We ran PBE on Al-site Zn (Zn_Al) (next to 6 Al, 2 Ni and 3 Pt) in PtNiAl3 (space group Cm) (under -0.5% of biaxial strain in the (11-20) plane, 1 in 18) and found that its density of states within about 0.4 eV of the Fermi level is 0.253 states/eV per atom.
We ran PBEsol on Pt6GeGa2 (space group P-6) and found that its density of states within about 0.4 eV of the Fermi level is 0.440 states/eV per atom.
When Mo-site vanadium in HfMoN2 (space group P-6m2) (11.1% V) is calculated with PBE, the density of states within about 0.4 eV of the Fermi level is 0.546 states/eV per atom.
When bcc Cr is calculated with r2SCAN, the density of states within about 0.4 eV of the Fermi level is 0.691 states/eV per atom.
When Se-site As (As_Se) in GeSb2Se2Te2 (space group R-3m) (1 in 8) is calculated with PBEsol, the density of states within about 0.4 eV of the Fermi level is 0.328 states/eV per atom.
We ran r2SCAN+rVV10 on In4Te3 (space group R-3m) (remark: doubtful) and found that its density of states within about 0.4 eV of the Fermi level is 0.416 states/eV per atom.
When MnNiP (space group P-62m) is calculated with PBEsol, the density of states within about 0.4 eV of the Fermi level is 0.651 states/eV per atom, the spin polarisation near the Fermi level is -47.42 % and the largest spin moment on one atom is 2.263 μB.
We ran PBE on a neutral B interstitial in Ni3Si (space group Pm-3m) (32-atom cell) and found that its density of states within about 0.4 eV of the Fermi level is 0.479 states/eV per atom.
We ran PBEsol on the neutral Nb vacancy (V_Nb) (site 1 of 2) in NbSiC2 (space group P3m1) (32-atom cell) and found that its density of states within about 0.4 eV of the Fermi level is 0.245 states/eV per atom.
We ran LDA on Ga-site Al (Al_Ga) (6-fold site) in InGaSb2 (space group Cm) (1 in 8) and found that its density of states within about 0.4 eV of the Fermi level is 0.404 states/eV per atom.
When hcp Ir (space group P63/mmc) is calculated with RPBE, the density of states within about 0.4 eV of the Fermi level is 1.146 states/eV per atom.
When TiTa2NbC4 (space group R3m) is calculated with PBEsol, the density of states within about 0.4 eV of the Fermi level is 0.320 states/eV per atom.